Task: estimate the r2SCAN+SOC result for a neutral Ti vacancy (next to 8 Al, 1 Ta and 3 Ti) in Ti5TaAl6 in Cmmm (36-atom cell, from the pure elements).
Answer: formation energy E_f 2.32 eV

Task: estimate the PET-OMat-S+D3(BJ) (machine-learned potential) result for neutral V_{Se} (site 2 of 2) in gold gallium selenide AuGaSe2 in Cc (32-atom cell, from the pure elements).
Answer: formation energy E_f 1.64 eV